Simulation summary

With HSE06, we obtain for Fe on Ga's site next to P on N's site in wurtzite GaN [P63mc] (charge +1, spin 2, about C3v symmetry, nucleus: Ga with 4 N at 1.94 to 1.96 Å, 3.24 Å from the atom with the most spin, mean of 6 alike) (remark: may be spin-contaminated; the isotropic part lacks core polarization) an isotropic ⁶⁹Ga hyperfine coupling a of 10.2 MHz and an axial ⁶⁹Ga hyperfine coupling b (A∥ = a + 2b) of 1.48 MHz.
Calculations on an O vacancy with added F near the interface of amorphous Al2O3 on β-Ga2O3(-201) (1.0 Å into the amorphous Al2O3 from interface 2) with HSE06 (remark: one site in one model; not checked against measurements) yield a binding energy (positive if bound) relative to a free F atom (charge +1 before and after) of 7.41 eV.
With detailed balance with unit sticking on rev-vdW-DF2, we obtain for CH3N(CH3)CH2CHCH2 on (010)-oriented NiSi with a mixed Ni/Si terminating layer (crystal axes chosen so that b < a < c) (remark: this method missed its lab check on binding energies) a log10 of the desorption rate constant in s⁻¹ (200 °C) of -9.6, a log10 of the desorption rate constant in s⁻¹ (300 °C) of -4.4 and a log10 of the desorption rate constant in s⁻¹ (400 °C) of -0.8.
With harmonic transition-state theory on rev-vdW-DF2, we obtain for the reaction Rh(EtCp)(chd)* → Rh(chd)* + (EtCp)* on Rh(211) precovered with 7.3 CO per nm² (1.78 nm² cell, chd: 1,3-cyclohexadiene) (remark: this method missed its lab check on clean surfaces' barriers; the barrier may be far too high, as the path may not begin at the reactant's lowest pose; a lower path may have been missed; may be too fast, as any rise to the separated fragments isn't counted) a log10 of the forward rate constant in s⁻¹ (200 °C) of -5.6, a log10 of the forward rate constant in s⁻¹ (300 °C) of -2.6, a log10 of the forward rate constant in s⁻¹ (400 °C) of -0.5 and a log10 of the reaction probability per collision from the gas (300 °C, if the layer doesn't block it) of 0.0.
With DD-PBE0 on HSE06 geometries, we obtain for the fluorine-silicon pair (F(O)–Si(Hf)) in hafnium orthosilicate [I41/amd, #141] (charge 0, spin 1/2, about C1 symmetry, nucleus: O with 2 Si at 1.66 to 1.70 Å and 1 Hf at 2.30 Å, 1.7 Å from the atom with the most spin) an isotropic ¹⁷O hyperfine coupling a of -55.9 MHz, an axial ¹⁷O hyperfine coupling b (A∥ = a + 2b) of -7.31 MHz, a quadrupole coupling eQVzz/h of ¹⁷O of -5.00 MHz and a net spin on the atom (in its Voronoi cell) of 0.043 electrons.
With PBE0-D3(BJ)//ωB97X-D3(BJ), we obtain for the gas-phase dissociation La(OH)(OEt)2 → La(OH)(OEt) + OEt (remark: not checked against measurements; a structure keeps a stray imaginary mode) a bond dissociation energy at 0 K of 4.38 eV.
With transition-state theory on r2SCAN+rVV10 with PBEsol's prefactor, we obtain for a lone Co adatom on 1.5% biaxially compressed Ti(0001) (remark: not checked against measurements; functionals disagree on its spin) a rate per path of hopping in the easiest direction (25 °C) of 1.2e+11 s⁻¹.
With r2SCAN+rVV10, we obtain for one Kr atom in Al2SiO5 glass (remark: not checked against measurements; a learned potential made the glass; in some cells counted from a lower form of the glass) a solution energy at the lowest site (from the free gas, negative if bound, median over 5 cells) of 0.52 eV and a solution energy at the lowest site with zero-point energy (from the free gas, negative if bound, median over 5 cells) of 0.54 eV.
Calculations on a neutral iridium monovacancy in iridium monosilicide [Pnma, #62] with optB86b-vdW on r2SCAN geometries (remark: not checked against measurements) yield a formation energy (against bulk Ir) of 1.65 eV.
With r2SCAN+rVV10, we obtain for a shorted capacitor of polar (Pca21) HfO2 (001) between W(110) electrodes (10 cation planes thick, bcc W strained to fit the film, abrupt single-domain model, polarization counted from cubic fluorite, planes counted from the interface that the polarization points away from) (remark: not checked against measurements) an out-of-plane polar cation-anion offset in cation plane 8 of 0.31 Å and an out-of-plane polar cation-anion offset in cation plane 9 of 0.31 Å.
Calculations on an In atom (with a share of the trapped electrons; neighbours O at 2.22, 2.22, 2.25, 2.50 and 2.58 Å; nearest metal In at 2.86 Å; 1.9 Å from the defect) at an O vacancy (charge 0; the missing O was bonded to 2 In and 2 Zn; nearest metals In at 1.9 Å, In at 1.9 Å, Zn at 2.2 Å, Zn at 2.3 Å and Ga at 3.4 Å) in InGaZnO4 quenched into the amorphous state at 3 K ps⁻¹ with r2SCAN (remark: not checked against measurements; a learned potential made the glass; with the core hole its sign may differ) yield an initial-state In 1s binding-energy shift (relative to its element's mean in the defect-free film) of 0.90 eV and an initial-state In 1s binding-energy shift (relative to the same atom without the defect) of 0.56 eV.
With HISS, we obtain for near-interface N_O plus H in an a-SiO2/a-InGaZnO4 stack (distance from interface 2 into the amorphous InGaZnO4: 1.1 Å) (remark: one site in one model; includes a wider rearrangement of the stack; an unsure charge correction; the passivant doesn't stay bonded at the defect; not checked against measurements) a binding energy (positive if bound) relative to a free H atom (Fermi level at the VBM of amorphous InGaZnO4) of 5.03 eV.
With RPBE + harmonic transition-state theory on rescaled rev-vdW-DF2 geometries and vibrations, we obtain for H diffusing outward at the Al-terminated γ-phase TiAl(110) surface (indices of the four-atom cell, the most weakly bound atom of an adsorbed layer of 10.2 H atoms/nm² (7 per cell), with the others left on the surface, from its most stable site up to 2.15 Å deep to that on the surface, no tunneling) (remark: not checked against measurements; rough, as the saddle is mainly a motion of other atoms) a log10 of the rate constant in s⁻¹ (200 °C) of 4.6, a log10 of the rate constant in s⁻¹ (300 °C) of 6.0 and a log10 of the rate constant in s⁻¹ (400 °C) of 7.0.
Calculations on Mg on Al's site next to Mg on Al's site in α-Al2O3 [R-3c] (charge -1, spin 1/2, about C1 symmetry, nucleus: O with 2 Al at 1.83 to 1.95 Å and 2 Mg at 2.02 to 2.29 Å, with the most spin) with PBEsol on HSE06 geometries yield an isotropic ¹⁷O hyperfine coupling a of -19.5 MHz, an axial ¹⁷O hyperfine coupling b (A∥ = a + 2b) of -75.7 MHz, a quadrupole coupling eQVzz/h of ¹⁷O of -7.99 MHz and a net spin on the atom (in its Voronoi cell) of 0.495 electrons.
Calculations on one impact of a neutral 35 eV Ar atom on clean TiN(100) (incidence angle 0° from the normal, aimed 0.1 Å from the highest Ti, line passing an Ti (depth 0.2 Å) at 0.10 Å and an N (depth 2.2 Å) at 0.10 Å, 0 K, depths below the host's topmost atom, negative if above) with r2SCAN molecular dynamics (remark: one trajectory, not a mean) yield a depth of the projectile (at 37.7 fs) of -1.21 Å, a depth of the projectile (at 55.4 fs) of -1.86 Å, a depth of the projectile (at 71.8 fs) of -2.52 Å, a depth of the projectile (at 88.1 fs) of -3.19 Å, a depth of the projectile (at 104.8 fs) of -3.87 Å and a depth of the projectile (at 119.7 fs) of -4.49 Å.
With BEEF-vdW on rev-vdW-DF2 geometries, we obtain for an ordered monolayer of the thiol C12H10S (R-SH → RS* + H*, R = biphenyl-4-yl, H* on a surface anion) on bare rutile SnO2(110) (4.66 molecules per nm², 2 per cell) (remark: this kind of calculation missed its lab check; sensitive to the slab's thickness; such changes were mostly too negative; may be far off, as the layer closes the slab's gap) a change in work function on coating (the step in the vacuum level, with no band bending) of -2.25 eV.
With LDA, we obtain for Pb-alloyed BaTiO3 perovskite with 1 Pb on the Ba sublattice per 8 formula units (R3m, cell relaxed at zero pressure, pseudocubic frame with a ≤ b ≤ c) (remark: not checked against measurements; includes local shifts around the defects) a mean polar displacement of Ti along a of 0.081 Å, a mean polar displacement of Ti along b of 0.081 Å and a mean polar displacement of Ti along c of 0.081 Å.
With rev-vdW-DF2, we obtain for the band of the Si-O stretch of OH bonded to Si (mixed with the motion of the slab's own bonds; the lower in wavenumber of 2 such; 3 modes per cell) on amorphous SiO2 surface model (OH coverage = 4.1 nm⁻²) (simulation cell of 1.5 nm²) (remark: such values missed their lab check in r2SCAN+rVV10; one small patch, and a learned potential made the glass) a harmonic wavenumber (intensity-weighted mean) of 908 cm-1.
With r2SCAN+rVV10, we obtain for a freestanding GeO2 thin film with (001) surfaces and 6 cation layers derived from the orthorhombic α-PbO2-type structure (Pbcn) (Miller indices referred to a 4.3 × 5.3 × 4.8 Å cell, 2×1 surface cell, 5 H2O adsorbed per 46 Å² cell on each surface) (remark: not checked against measurements; some molecules are loosely bound and turn easily; sensitive to the arrangement of H) a magnitude of the difference between its faces' vacuum levels of 0.00 eV and a change in ionisation energy from the bare film (from the bulk band edge, mean of both faces) of -1.75 eV.
With rev-vdW-DF2, we obtain for H at the coherent Cu(111)–2 ML h-BN interface (A = 0.66 nm² per solute, coincidence lattice of 1:1 surface meshes, azimuthal rotation 0°, BN strained by 0.7% and 0.7%) (remark: not checked against measurements; an idealized interface, with no sites tried inside the BN) a segregation energy from an interstitial site in bulk Cu (negative if bound) (most stable site) of -0.57 eV.
With DD-PBE0 on HSE06 geometries, we obtain for Ti on Zr's site in monoclinic ZrO2 [P21/c] (charge -1, spin 1/2, about C1 symmetry, nucleus: Zr with 7 O at 2.06 to 2.29 Å, 3.43 Å from the atom with the most spin) (remark: hardly checked against measurements for such a metal; the isotropic part lacks core polarization) an axial ⁹¹Zr hyperfine coupling b (A∥ = a + 2b) of -0.29 MHz.
With ωB97M-V//ωB97X-D3(BJ), we obtain for the gas-phase dissociative ionization e⁻ + Ru(vtms)(CO)4 → Ru(vtms)(CO)3⁺ + CO + 2 e⁻ (vtms: vinyltrimethylsilane) (remark: not checked against measurements; far from the other functionals) a thermochemical threshold energy at 0 K of 7.99 eV.
Calculations on the beryllium-yttrium pair (Be(Al)–Y(Al)) in aluminum nitride (charge -1, atom: N with 1 Be at 1.74 Å, 2 Al at 1.83 Å and 1 Y at 2.13 Å, 1.7 Å from the defect) with r2SCAN yield a Bader charge of N (ground state) of -2.27 e and a change in the Bader charge of N (from the perfect crystal) of 0.13 e.
Calculations on an O atom (bonded to 1 H at 0.96 Å and 1 Si at 1.61 Å with an angle of 120°; 3.5 Å into the amorphous SiO2 from the interface) in a stack of SiO2 on 3C-SiC(001) with r2SCAN ΔSCF on HSE06 geometries (remark: atoms' shifts narrowly missed their lab check; one small model of the interface) yield a core-level O 1s binding-energy shift (relative to the mean line inside the amorphous SiO2) of 0.22 eV.
With LAK on r2SCAN geometries, we obtain for a Ga atom (bonded to 4 O; 3.28 Å from the defect) at an O vacancy holding one H (charge +1; as H on metal; the missing O was bonded to 1 In and 2 Ga; nearest metals Ga at 1.7 Å, In at 2.7 Å, Ga at 2.9 Å, Ga at 3.0 Å and Zn at 3.1 Å) in amorphous In-Ga-Zn oxide (In:Ga:Zn = 1:2:1) (remark: such values missed their lab check; a learned potential made the glass) a quadrupole coupling C_Q of ⁷¹Ga of 17.5 MHz.
With HSE06, we obtain for a regular Si-Ge bond near the interface of SiO2 on Ge(001) (0.2 Å into the amorphous SiO2 from interface 2, total charge 0, reaction: Si-Ge + H2O → Si-OH + H-Ge) (remark: one path at one site in one model; the bonds that change differ from those named; not checked against measurements) an energy of the initial state relative to the neutral site alone and H2O in the gas of 0.01 eV, an energy of the transition state relative to the neutral site alone and H2O in the gas of 1.02 eV and an energy of the final state relative to the neutral site alone and H2O in the gas of 0.05 eV.
Calculations on vanadium on the carbon site in silicon carbodiimide nitride [Aea2, #41] with r2SCAN with HSE06 band edges (remark: a charge may not be stable; the carriers may be the host's own; this method missed its lab check) yield a highest stable charge of 2 e.
Calculations on O on P's site next to Si on In's site in zinc-blende InP [F-43m] (charge 0, Cs symmetry, local vibrational mode: the 2nd highest of 8, an asymmetric P-Si-P stretch) with PBEsol at r2SCAN's lattice yield a harmonic wavenumber (64-site cell, one k-point) of 430 cm-1.
With r2SCAN, we obtain for platinum at the coincidence-lattice interface of molybdenum (110) with the oxygen-terminated (0001) face of α-quartz SiO2 (substituting at the most open Mo lattice site, areal density one solute per 1.19 nm², 17:6 cell matching, rotation angle 4.7°, SiO2 in-plane strains of -0.9% and -4.3%) (remark: not checked against measurements; an idealized interface, with no sites tried inside the SiO2; the partner has distorted) a segregation energy from a substitutional site in bulk Mo (negative if bound) of -0.30 eV.
With r2SCAN, we obtain for a Ga atom (bonded to 4 O; 3.13 Å from the defect) at an O vacancy with one H 2.9 Å away (charge -1; as H on metal; the missing O was bonded to 1 In, 1 Ga and 2 Zn; the metals nearest to the vacant site are Ga at 1.7 Å, In at 1.9 Å, Zn at 2.2 Å, Zn at 2.3 Å and In at 3.6 Å) in amorphous In-Ga-Zn oxide (In:Ga:Zn = 3:2:1) (remark: not checked against measurements; a learned potential made the glass; it may ionize in a larger cell; metals trap two of the electrons, and in HSE06 such forms are almost never as stable as charge +1; without the cell's charged background, about 0.2 eV higher per unit of positive charge; with the core hole its sign may differ) an initial-state Ga 1s binding-energy shift (relative to its element's mean in the defect-free film) of 0.02 eV and an initial-state Ga 1s binding-energy shift (relative to the same atom without the defect) of 0.05 eV.
Calculations on V_Ga near the Al2SiO5/GaN(0001) interface (depth 4.1 Å in GaN, interface 2 = N-polar (000-1) GaN meeting Al2SiO5, 4 N nearest neighbours) with r2SCAN (remark: one site in one model; the same calculation in HSE06 missed its lab check) yield a transition level above valence band of GaN (0/-1) of 1.04 eV and a transition level above valence band of GaN (-1/-2) of 1.42 eV.
Calculations on the gas-phase protolysis MoO(CH3O)Cl3 + CH3OH → MoO(CH3O)2Cl2 + HCl with transition-state theory with Eckart tunneling on CCSD(T)//ωB97X-D3(BJ) (remark: the same calculation in ωB97M-V missed its lab check on rates; its basis overbinds saddles with such heavy atoms, so the barrier is probably too low) yield a log10 of the rate constant in cm³ molecule⁻¹ s⁻¹ (100 °C, high-pressure limit) of -14.9, a log10 of the rate constant in cm³ molecule⁻¹ s⁻¹ (200 °C, high-pressure limit) of -14.8, a log10 of the rate constant in cm³ molecule⁻¹ s⁻¹ (300 °C, high-pressure limit) of -14.7 and a log10 of the rate constant in cm³ molecule⁻¹ s⁻¹ (400 °C, high-pressure limit) of -14.6.